With DFT-LDA, we obtain for a neutral zinc antisite on the mercury site in trigonal MgHgZn₂Te₄ (P3m1) (32-site supercell, all Δμ = 0 relative to the elemental phases) (remark: doubtful: the cell isn't fully relaxed) an E_form of -0.6 eV. With HSE06 hybrid DFT, we obtain for a neutral missing ruthenium atom in tetragonal LaRuIn₅ (P4/mmm) (28-site supercell, all Δμ = 0 relative to the elemental phases) (remark: doubtful: it includes the strain energy of another functional's geometry) an E_form of 0.9 eV. With HSE06 hybrid DFT, we obtain for a neutral missing tungsten atom in tetragonal NbWMo₂ (P4/mmm) (32-site supercell, all Δμ = 0 relative to the elemental phases) (remark: doubtful: it includes the strain energy of another functional's geometry) an E_form of 5.3 eV. Calculations on a neutral missing antimony atom (site 3 of 3) in triclinic In₅GaSb₆ (P1) (36-site supercell, all Δμ = 0 relative to the elemental phases) with DFT-LDA (remark: doubtful: it includes the strain energy of another functional's geometry) yield an E_form of 2.8 eV. With r2SCAN meta-GGA, we obtain for a neutral Ge vacancy (next to 2 Ge, 2 Mo, 3 Si and 3 W) in W2MoGe3Si3 (Cm) (27-atom cell, from the pure elements) an E_form of 1.8 eV. With HSE06 hybrid DFT, we obtain for a neutral boron antisite on the mercury site in rhombohedral HgB₂SnO₆ (R-3) (40-site supercell, all Δμ = 0 relative to the elemental phases) (remark: doubtful: it includes the strain energy of another functional's geometry) an E_form of 0.2 eV. Calculations on a neutral aluminum antisite on the selenium site in monoclinic AlSeAt (C2/m) (36-site supercell, all Δμ = 0 relative to the elemental phases) with rVV10 yield an E_form of 3.6 eV. With DFT-LDA, we obtain for a neutral missing nickel atom in hexagonal Ni₂Si₃ (P6₃/mmc) (Si-rich environment, 40 atoms per supercell) (remark: doubtful: it includes the strain energy of another functional's geometry) an E_form of 1.2 eV. Calculations on a neutral titanium antisite on the cobalt site (6-fold site) in orthorhombic Co₂TiO₄ (Imma) (28-site supercell, all Δμ = 0 relative to the elemental phases) with HSE06 hybrid DFT (remark: not the ground state; doubtful: it includes the strain energy of another functional's geometry) yield an E_form of -3.0 eV. Calculations on a neutral native gadolinium interstitial in rhombohedral CsGdS₂ (R-3m) (28-site supercell, all Δμ = 0 relative to the elemental phases) with PET-OMat-S (machine-learned potential) yield an E_form of 2.8 eV. With vdW-DF-cx, we obtain for a neutral missing copper atom in rhombohedral Mg₂NiCu₃ (R-3m) (24-site supercell, all Δμ = 0 relative to the elemental phases) (remark: doubtful: it includes the strain energy of another functional's geometry) an E_form of 1.5 eV. Calculations on a neutral missing magnesium atom (site 1 of 5) in tetragonal Mg₁₂In₃Bi (P4/mmm) (32-site supercell, all Δμ = 0 relative to the elemental phases) with r2SCAN meta-GGA yield an E_form of 0.9 eV. Calculations on a neutral missing indium atom in tetragonal Pd₉AuIn₂ (P4/mmm) (24-site supercell, all Δμ = 0 relative to the elemental phases) with DFT (PBEsol) yield an E_form of 3.5 eV. Calculations on a neutral native niobium interstitial in monoclinic Lu₂AlNbO₇ (Cm) (33-site supercell, all Δμ = 0 relative to the elemental phases) with MACE-MPA-0 (machine-learned potential) yield an E_form of 3.2 eV. With optPBE-vdW, we obtain for a neutral Zn-on-Pd antisite in PdZn3 (I4/mmm) (36-atom cell, Zn-rich) (remark: doubtful: it includes the strain energy of another functional's geometry) an E_form of 0.3 eV. With DFT (PBEsol), we obtain for a neutral missing zinc atom in tetragonal VPd₂Zn (P4/mmm) (32-site supercell, all Δμ = 0 relative to the elemental phases) an E_form of 1.7 eV. Calculations on a neutral H interstitial in CsRb2Ag3Bi2 (R-3m) (32-atom cell, from the pure elements) with rVV10 (remark: doubtful: it includes the strain energy of another functional's geometry) yield an E_form of 0.9 eV. With r2SCAN meta-GGA, we obtain for a neutral missing cobalt atom (next to 4 Al and 4 Ga) in tetragonal Co₃Ga₂Al (P4/mmm) (24-site supercell, all Δμ = 0 relative to the elemental phases) (remark: doubtful: it includes the strain energy of another functional's geometry) an E_form of 0.4 eV. Calculations on a neutral phosphorus antisite on the copper site (site 2 of 2) in triclinic Y₂Cu₂P₃ (P-1) (28-site supercell, all Δμ = 0 relative to the elemental phases) with AM05 (remark: doubtful: it includes the strain energy of another functional's geometry) yield an E_form of 2.0 eV. With optB88-vdW, we obtain for a neutral La vacancy (site 2 of 2) in La3Rh9B2Ge (P-3m1) (30-atom cell, from the pure elements) (remark: doubtful: it includes the strain energy of another functional's geometry) an E_form of 6.4 eV. Calculations on a neutral missing titanium atom (site 2 of 2) in rhombohedral Zr₂Ti₃C₅ (R-3m) (40-site supercell, all Δμ = 0 relative to the elemental phases) with r2SCAN+D3(BJ)-ATM yield an E_form of 9.9 eV. With BEEF-vdW, we obtain for a neutral missing silver atom in monoclinic NiAgS₄ (P2/c) (24-site supercell, all Δμ = 0 relative to the elemental phases) (remark: doubtful: it includes the strain energy of another functional's geometry) an E_form of 0.5 eV. Calculations on a neutral missing barium atom in tetragonal Ba₂AuInO₄ (P4/mmm) (32-site supercell, all Δμ = 0 relative to the elemental phases) with HSE06 hybrid DFT (remark: doubtful: it includes the strain energy of another functional's geometry) yield an E_form of 8.1 eV. Calculations on a neutral missing selenium atom (next to 2 Cd, 1 Mg and 1 Zn) in tetragonal Mg₃Cd₃Zn₂Se₈ (P-4) (32-site supercell, all Δμ = 0 relative to the elemental phases) with r2SCAN+D4 (remark: doubtful: it includes the strain energy of another functional's geometry) yield an E_form of 3.2 eV. With N12, we obtain for a neutral magnesium antisite on the scandium site (next to 12 Fe, 1 Mg and 3 Sc) in rhombohedral MgSc₃Fe₈ (R3m) (36-site supercell, all Δμ = 0 relative to the elemental phases) (remark: doubtful: it includes the strain energy of another functional's geometry) an E_form of 1.1 eV. Calculations on a neutral missing selenium atom (site 3 of 3) in monoclinic Pb₈S₅Se₃ (Pm) (32-site supercell, all Δμ = 0 relative to the elemental phases) with SevenNet-0 (machine-learned potential) yield an E_form of 1.4 eV. With HSE06 hybrid DFT, we obtain for a neutral Ga vacancy (site 6 of 6) in Ga6AlAs4Sb3 (P1) (28-atom cell, from the pure elements) (remark: doubtful: it includes the strain energy of another functional's geometry) an E_form of 3.3 eV. With DFT (PBEsol), we obtain for a neutral phosphorus antisite on the arsenic site (site 4 of 4) in rhombohedral Al₄B₃P₃As₄ (R3m) (56-site supercell, all Δμ = 0 relative to the elemental phases) an E_form of -0.7 eV. With PBEsol+D3(BJ), we obtain for a neutral missing tellurium atom (site 4 of 4) in monoclinic Cd₄ZnSeTe₄ (Cm) (30-site supercell, all Δμ = 0 relative to the elemental phases) (remark: doubtful: it includes the strain energy of another functional's geometry) an E_form of 2.8 eV. Calculations on a neutral missing barium atom in orthorhombic BaPd₄B (Pnma) (24-site supercell, all Δμ = 0 relative to the elemental phases) with HSE06 hybrid DFT (remark: doubtful: it includes the strain energy of another functional's geometry) yield an E_form of 3.5 eV. With HSE06 hybrid DFT, we obtain for a neutral native hydrogen interstitial in tetragonal FrNaH₂ (P4/nmm) (32-site supercell, all Δμ = 0 relative to the elemental phases) (remark: doubtful: it includes the strain energy of another functional's geometry) an E_form of 2.3 eV. With HSE06 hybrid DFT, we obtain for a neutral native selenium interstitial in monoclinic SnGe₄SSe₄ (Cm) (30-site supercell, all Δμ = 0 relative to the elemental phases) (remark: doubtful: it includes the strain energy of another functional's geometry) an E_form of 1.8 eV.